DFT results

SiO$_{2}$(101) (α-cristobalite, 4.9 single silanols/nm²), band of the Si-O stretch of OH bonded to Si (2 modes per cell) at the reacting site before the step O-Ru(C5H5)* + H2O + H2O → O-Ru(OH)* + CpH + H2O (earlier: RuCp2 binds at O-H and loses Cp as CpH), in-plane cell area of 1.6 nm²
functional: r²SCAN+rVV10
remark: such values missed their lab check in r2SCAN+rVV10
harmonic frequency ω of the band's lowest-frequency mode: 910 cm^-1
highest harmonic frequency in the band: 927 cm^-1

H/Si(110) (H-capped everywhere but the reacting site), band of the antisymmetric Ge-Cl stretch of Cl bonded to Ge (2 modes per cell) at the reacting site after the step GeCl4(g) → GeCl3* + Cl* (at two bonded surface atoms (bare Si and bare Si)), in-plane cell area of 1.3 nm²
functional: r²SCAN+rVV10
remark: the product may have lower forms
harmonic frequency ω of the band's lowest-frequency mode: 393 cm^-1
highest harmonic frequency in the band: 401 cm^-1

NH$_{2}$/NH-terminated amorphous Si$_{3}$N$_{4}$ (4.3 NH$_{2}$/nm², 4.3 NH/nm²), band of the rock of NH2 bonded to Si (3 modes per cell) at the reacting site before the step N-H* + Hf(NMe2)4 → N-Hf(NMe2)3* + HNMe2, in-plane cell area of 1.2 nm²
functional: r²SCAN+rVV10
remark: such values missed their lab check in r2SCAN+rVV10; one small patch, and a learned potential made the glass
harmonic frequency ω of the band's lowest-frequency mode: 849 cm^-1
highest harmonic frequency in the band: 869 cm^-1
ω$_{harm}$ for an E-field along the surface normal: 863 cm^-1
IR frequency in the harmonic approximation, with the E-field along the surface: 857 cm^-1